DFT results

Q: What does ωB97M-V//ωB97X-D3(BJ) give for the gas-phase dissociation RuEt(CO) → Ru(CO) + C2H5 (remark: not checked against measurements)?
A: The bond dissociation energy at 0 K is 2.41 eV.

Task: estimate the r2SCAN+rVV10 result for the reaction Si-O + NH3 → Si-NH2 + H-O of one molecule with one Si-O bond in borophosphosilicate glass (BPSG) with 3 B and 2 P atoms per 14 Si atoms (Si₂₈B₆P₄O₇₅ cell) (scission of a representative 1.61 Å bond, with 4 O around the attacked silicon and 2 Si subtending 139° at the leaving oxygen) (remark: the glass is a bond-switching model; a higher saddle may lie on the way).
Answer: calculated gap of the cell at Γ (at the transition state) 5.37 eV

Q: What does LAK + a wind-force scattering model give for the exchange of a host Al atom with a neighboring Al vacancy in PtAl₂ (space group Fm3̄m, #225) (2.95 Å hop along (0, 0, 0.5) in fractional coordinates) (remark: the same calculation in r2SCAN missed its lab check; its sign is often wrong in transition metals)?
A: The electron-wind coefficient K, the wind's effective charge times the resistivity (negative if pushed along the electron flow) (current along the jump) is -52 μΩ cm.

Q: What does transition-state theory on r2SCAN+rVV10 give for the reaction Mo(NtBu)2(NMe2)2 → Mo(NtBu)2(NMe2)* + NMe2* (Mo(NtBu)2(NMe2)2 = bis(tert-butylimido)bis(dimethylamido)molybdenum) at a full inhibitor layer of ethanol (bound by EtOH → C2H5O* + ½ H2; 5.9 per nm²), less one molecule per cell, on bare molybdenum(110) (surface cell area 1.54 nm², p = 10 Pa) (remark: not checked against measurements; a lower path may exist; from a constrained structure, not a true saddle; the inhibitors move aside, over an unknown barrier; the reference layer relaxed to a lower form; with estimated vibrations)?
A: The Arrhenius activation energy of the reaction from the adsorbed state (250 °C) is 2.07 eV, the log10 of the prefactor of the reaction from the adsorbed state in s⁻¹ (250 °C) is 8.5, the log10 of the rate constant of the reaction from the adsorbed state in s⁻¹ (250 °C) is -11.5 and the log10 of the forward rate per site in s⁻¹, ignoring the reverse reaction (250 °C) is -20.8.